Formula & Space group & Case & Functional & Remark & Result \\
\hline
ordered Hf$_{0.5}$Zr$_{0.5}$O$_2$ & Pc & aluminum dopant on a hafnium site (AlHf), polar orthorhombic phase, Hf and Zr in alternate (001) planes, charge +1, spin 1, about C1 symmetry, nucleus: O with 2 Zr at 2.04 to 2.16 Å and 1 Hf at 2.05 Å, 2.72 Å from the atom with the most spin & HSE06 & a lower, rearranged state exists & site-projected net spin of p character (PAW sphere) 0.036 electrons \\
monoclinic HfO2 & P21/c & Zr on Hf's site next to interstitial N, charge +1, C1 symmetry, atom: the defect's N, with 2 O, 1 Zr and 1 Hf as neighbours & r²SCAN & - & largest principal self-force constant with all other atoms frozen 26.0 eV/Å²; second-largest eigenvalue of the single-atom Hessian (all other atoms frozen) 17.4 eV/Å²; lowest eigenvalue of the single-atom Hessian (all other atoms frozen) 13.5 eV/Å² \\
FeB-type HfSi & - & r2SCAN structure, axes b < c < a & r²SCAN+SOC + Boltzmann transport with a constant mean free path & the same calculation in r2SCAN missed its lab check & normal Hall coefficient at 295 K (low field along a, negative for n-type conduction) -22.9 ×10⁻¹⁰ m³/C; normal Hall coefficient at 295 K (low field along b, negative for n-type conduction) -27.1 ×10⁻¹⁰ m³/C; ordinary weak-field Hall coefficient at 295 K with the field along the c axis (negative for electron-like carriers) -2.36 ×10⁻¹⁰ m³/C; orientationally averaged weak-field ordinary Hall coefficient at 295 K -17.5 ×10⁻¹⁰ m³/C \\
gaseous HfOI2 & - & name: diiodooxohafnium & ωB97M-V without VV10//ωB97X-D3(BJ) & not checked against measurements & orientationally averaged static electronic polarizability 16.5 Å^3 \\